DFT results

Q: What does r2SCAN molecular dynamics give for the recoil ejection of In from the surface of bare InAs(110) (kick along the outward normal to the In atom, which has 3 In-As bonds to the surface and lies 0.72 Å below the highest atom, 1.57 nm² cell at 0 K, one trajectory after a recoil of 6.49 eV)?
A: The upward displacement of the In atom at 139.29 fs is 3.56 Å, the upward displacement of the In atom at 162.51 fs is 4.01 Å, the upward displacement of the In atom at 193.27 fs is 4.54 Å and the upward displacement of the In atom at 227.64 fs is 5.08 Å.